Computed values

[DFT-r2SCAN] Na5AgCl6 (#12): Ag 4d electron count per atom (filled states) = 9.9, silver 4d band centre (filled states only, valence band top at zero) = -1.37 eV, Cl 3p electron count per atom (filled states) = 5.7, chlorine 3p band centre (filled states only, valence band top at zero) = -2.21 eV
[r²SCAN+rVV10] Rb2Ac2HfSe6 (#12): Rb 4p electron count per atom (filled states) = 6.0, rubidium 4p band centre (filled states only, valence band top at zero) = -10.30 eV, Ac 6d electron count per atom (filled states) = 1.8, Ac 5f electron count per atom (filled states) = 0.5, actinium 5f band centre (filled states only, valence band top at zero) = -2.21 eV, Hf 5d electron count per atom (filled states) = 2.5